First-principles data

compound  symmetry  system  functional  result  expt.
NaLiZnCl4  Pna2_1, orthorhombic  -  r²SCAN+rVV10  calculated band gap 5.2 eV  -
hexagonal K3Bi  P6_3/mmc, hexagonal  temperature: 600  self-consistent phonons (a learned potential corrected by r²SCAN+rVV10, on DFT's structure as the potential relaxed it when warm)  temperature from which it is stable by SCPH in a potential corrected to r2SCAN 0.0 K; anharmonicity σ, without zero-point motion, at 600 K by SCPH in a potential corrected to r2SCAN 0.45  -
α-MnSe  Fm-3m, cubic  -  r²SCAN  density 5.58 g/cm³; energy above competing phases 40 meV/atom; cohesive energy 3.78 eV/atom  density = 5.45 g/cm³, cohesive energy = 697.5 kJ/mol (α, 298 K, mass spectrometry)
Mn3GeSeS3  R3m, rhombohedral  -  HSE06  calculated least direct gap 0.53 eV  -
NaAl(SO4)2  P-3, trigonal  -  r²SCAN  net magnetic moment 0.0 μB/atom  -
CsGa3  I-4m2, tetragonal  -  r²SCAN with independent particles and r²SCAN's gap, at long wavelengths  long-wave birefringence by independent particles 0.858; long-wave refractive index by independent particles 5.40  -
Tl3SrCl5  Cm, monoclinic  -  r²SCAN+rVV10  formation energy -1.7 eV/atom  -
Sr7Mg  P4/mmm, tetragonal  -  anisotropic Eliashberg theory in PBEsol  superconducting temperature by anisotropic Eliashberg theory 0.5 K  -
Li2PtSn  P4_2/mmc, tetragonal  -  r²SCAN  net magnetic moment 0.0 μB/atom  -
PtI2  C2/m, monoclinic  -  HSE06  calculated band gap 1.4 eV  -
MoPoTe2  Pmm2, orthorhombic  -  r²SCAN+rVV10  spin polarisation of the current, negative for the minority spin 0.0 %; root-mean-square Fermi velocity 8.26 10⁵ m/s; lowest plasma frequency of any direction 0.45 eV; resistivity times mean free path 29.3 10⁻¹⁶ Ω m²; resistivity times mean free path, along the best axis 15.7 10⁻¹⁶ Ω m²; resistivity times mean free path, along the worst axis 773.9 10⁻¹⁶ Ω m²  -
BeGeN2  Cmmm, orthorhombic  -  a calculation of effective masses (r²SCAN on HSE06's structure, without spin-orbit coupling)  hole mass in the lightest direction 0.39 mₑ; hole mass in the heaviest direction 2.59 mₑ; holes' distance to the next band at their edge 0.49 eV; electrons' least distance to the next band, among the states near their edge 1.54 eV; holes' least distance to the next band, among the states near their edge 0.41 eV  -